DFT results

With r²SCAN+rVV10, we obtain for Si(111) with a full top-site H termination (one H per top Si atom) after adsorbing 3.5 H per nm² (1.15 nm² surface cell) (remark: a rebuilt layer, which a real surface needn't reach; this method missed its lab check on level shifts) a valence band maximum of the slab relative to vacuum of -5.07 eV and an E_CBM − E_vac of the slab of -3.72 eV.